Calculated properties

Compound & Case & Theory & Remark & Zero-point-corrected log10 of the reverse reaction rate in s⁻¹ at 125 °C & Zero-point-corrected log10 of the reverse reaction rate in s⁻¹ at 400 °C \\
\hline
near-interface dangling-bond defect on a Si atom bonded to three O atoms, in SiO2 on the polar (0001)/(000-1) surfaces of 4H-SiC & 4.6 Å into the amorphous SiO2 from interface 1, the Si face, (0001), of 4H-SiC against SiO2, total charge 0, reaction: Si• + H2S → Si-SH + H & HISS + transition-state theory with a kT/h prefactor & one path at one site in one model; an end point may not be fully relaxed; not checked against measurements & 10.9 & 12.0 \\
a Si dangling bond (backed by three O) near the interface of nitrided SiO2 on Si0.75Ge0.25(110) strained to Si & 6.1 Å into the amorphous SiO2 from interface 1, total charge 0, reaction: Si• + HF → Si-F + H & r2SCAN+rVV10 + transition-state theory with a kT/h prefactor & one path at one site in one model; the released atom ends up bonded, not free; not checked against measurements & -18.9 & -5.7 \\
O₂Si≡Si• centre near the SiO2/Si(111) interface & 1.4 Å into the amorphous SiO2 from interface 1, total charge 0, reaction: Si• + H2O → Si-OH + H & LC-ωPBE + transition-state theory with a kT/h prefactor & one path at one site in one model; the bonds that change differ from those named; the released atom ends up bonded, not free; an end point may not be fully relaxed; the path dips below its end; only one step of a longer route, starting from an intermediate; not checked against measurements & 4.4 & 8.1 \\